TaIrSi (#62) by r2SCAN -> magnitude of the Ir quadrupole coupling constant 95.3 MHz, highest NQR transition frequency for Ir 54.6 MHz
Rh3PdPt3 (R-3) by r2SCAN+SOC -> magneto-crystalline anisotropy energy density K_MCA 0.70 MJ/m³, magnetic anisotropy energy (MAE) 0.15 meV per magnetic atom, magnetocrystalline anisotropy field μ₀H_A 3.6 T, κ (magnetic hardness) 1.93
Cr2Fe5SiB2 (#127) by r2SCAN+SOC -> chromium orbital moment m_orb for S ∥ c 0.003 Bohr magnetons, Cr orbital magnetic moment (spin quantization axis along a) -0.005 Bohr magnetons
amorphous Si3N4, interstitial C, mean over sites by HSE06 (remark: this method failed its lab check in oxides; a learned potential made the glass; only 3 of 6 sites gave a value) -> defect U_eff, charge state -1 -0.22 eV
Pb2ZrTiO6 (#160), cobalt in an interstitial position by r2SCAN with HSE06 band edges (remark: further charges may be stable) -> ZPL of the conduction-band-to-defect transition (initial charge state +3) 2.43 eV, Franck-Condon shift dFC for capture of an electron by a center of charge +3 0.75 eV, mean energy of the phonons coupled to electron capture by a center of charge +3 64 meV, lower bound on the electron–phonon coupling strength (Huang–Rhys S) for electron capture at defect charge +3 11.6, classical energy barrier to non-radiative electron capture by the defect in charge state +3 0.95 eV, peak emission energy Eem for electron capture at charge +3 (if radiative) 1.68 eV
Ta6FeRu (#139) by r2SCAN+SOC -> ruthenium orbital moment m_orb for S ∥ c 0.012 Bohr magnetons, Ru orbital magnetic moment (spin quantization axis along a) 0.010 Bohr magnetons
CrNi2Pt (#123) by r2SCAN+SOC -> Cr orbital magnetic moment (spin quantization axis along a) 0.009 Bohr magnetons, Ni orbital magnetic moment (spin quantization axis along a) 0.013 Bohr magnetons
BaAg2AuBr8 (#2) by r2SCAN+rVV10 -> principal EFG component Vzz at the Au site 6.70 ×10²¹ V/m², EFG asymmetry parameter η at the Au site 0.68, magnitude of the Au quadrupole coupling constant 88.6 MHz, highest NQR transition frequency for Au 47.6 MHz
tetragonal HfO2, scandium replacing hafnium, growth conditions most conducive to defect formation by r2SCAN with HSE06 band edges -> defect formation energy at the valence band maximum (q = +1) 0.05 eV, defect formation energy at the valence band maximum (q = 0) 1.93 eV, defect formation energy at the valence band maximum (q = -1) 2.73 eV
SrSc2O4 (Pnma), neutral Sc vacancy, site 4c at 0.07 0.25 0.39, Sc-rich by r2SCAN (remark: ends as Sr on Sc's site beside a vacancy of Sr) -> defect formation energy 13.2 eV
AgBiF4 (#123), vanadium replacing bismuth, growth conditions most conducive to defect formation by r2SCAN with HSE06 band edges (remark: further charges may be stable) -> defect formation energy at the valence band maximum (q = +2) -1.94 eV, defect formation energy at the valence band maximum (q = +1) -0.78 eV, defect formation energy at the valence band maximum (q = 0) 1.44 eV
trigonal SiO2(01-11) covered by D8m W5Si3(110) by r2SCAN+rVV10 (remark: this method failed a lab check: work of separation) -> work of separation (WoS) 1.74 J m-2
PbMo6S8 (R-3) by r2SCAN -> net magnetic moment μ 0.0 μB per atom
Ti3Au on Cd2SeTe(001) by r2SCAN with HSE06 band edges (remark: this method failed its lab check) -> electron barrier height -0.09 eV
KLiBiF6 (#163) by r2SCAN -> mn* parallel to the (001) plane 7.2 m0, electron effective mass along [001] 19 m0
MgHgO2 (R-3m), Hg on Mg's site, in equilibrium with the phases into which the crystal would decompose by r2SCAN with HSE06 band edges -> defect formation energy at the valence band maximum (q = +1) -0.26 eV, defect formation energy at the valence band maximum (q = 0) 0.81 eV
Ti4FeCo3 (P4/mmm) by r2SCAN+SOC -> titanium orbital moment m_orb for S ∥ c -0.014 Bohr magnetons, iron orbital moment m_orb for S ∥ c 0.021 Bohr magnetons, Ti orbital magnetic moment (spin quantization axis along a) -0.014 Bohr magnetons, Fe orbital magnetic moment (spin quantization axis along a) 0.022 Bohr magnetons
Rb2SnBr2Cl2 (I4/mmm) by r2SCAN+rVV10 shifted to the HSE06 gap -> photon energy at which the direct absorption coefficient reaches 10 μm⁻¹ 2.49 eV
MgGeTeO6 (#163), cobalt replacing magnesium by r2SCAN with HSE06 band edges -> (2+/3+) triple donor level above the valence band 0.02 eV, (2+/3+) triple donor level below the conduction band 4.71 eV
Ca2Au3Ge (#25) by r2SCAN -> light transmittance τv of a 10 nm layer 43 %
witherite (BaCO3), T/K = 300 by r2SCAN -> lattice thermal conductivity along the a axis within a single 100 nm grain 2.1 W/m-K, lattice contribution to the thermal conductivity along b within one grain of size 100 nm 2.4 W/m-K, intragranular κ_lat along the c axis (grain size 100 nm) 2.3 W/m-K
Ru3Zr on amorphous SiO2 by r2SCAN (remark: a learned potential made the glass) -> unrelaxed W_sep 1.596 J m-2
Rb3Li2AuF9 (#164), 197Au Mössbauer spectrum by r2SCAN -> quadrupole splitting ΔEQ of Au 3.50 mm/s, principal EFG component Vzz at the Au site 33.0 ×10²¹ V/m², EFG asymmetry parameter η at the Au site 0.01
Sr3PdIrO6 (#15) by r2SCAN -> size of the spin moment per iridium atom with spin-orbit interaction included 0.25 Bohr magnetons, total ms (with SOC) 0.25 μB per formula unit
tetragonal MgSiAs2(001) on tetragonal InGaP2(001) [zincblende (100)], fit 3 by HSE06 (remark: not checked against measurements) -> ΔEv (MgSiAs2 relative to InGaP2) 0.11 eV, ΔEc (MgSiAs2 relative to InGaP2) 0.06 eV
3R-CaSi2, holes by HSE06+SOC -> thermoelectric power at 600 K and a carrier density of 1e+18 cm⁻³ -46 μV K⁻¹, thermoelectric power at 600 K and a carrier density of 1e+19 cm⁻³ -46 μV K⁻¹, thermoelectric power at 600 K and a carrier density of 1e+20 cm⁻³ -42 μV K⁻¹, thermoelectric power at 600 K and a carrier density of 1e+21 cm⁻³ 15 μV K⁻¹
Ba2YMnO6 (Fm-3m) by r2SCAN -> Curie temperature 56 K, magnetic transition temperature from mean-field theory (MFT) 61 K, Weiss temperature θW 61 K, magnon bandwidth 9.6 meV
Sr2BN2Br (#166), T/K = 300 by r2SCAN -> Λ_median of heat-carrying phonons 20 nm, median group velocity of heat-carrying phonons 2.0 km/s, median phonon scattering time for heat-carrying modes 9.7 ps
Mg2Co2Ge (#127) by r2SCAN -> elastic stiffness C66 29.2 GPa
FeRuP (#129) by r2SCAN+SOC -> magneto-crystalline anisotropy energy density K_MCA -1.06 MJ/m³, magnetic anisotropy energy (MAE) -0.24 meV per magnetic atom
OsO2 (#136), 189Os Mössbauer spectrum by r2SCAN -> Os quadrupole interaction eQV_zz -18.59 mm/s, principal EFG component Vzz at the Os site -26.1 ×10²¹ V/m², EFG asymmetry parameter η at the Os site 0.14
Ta4FeRu3 (#139) by r2SCAN -> elastic stiffness C66 70.9 GPa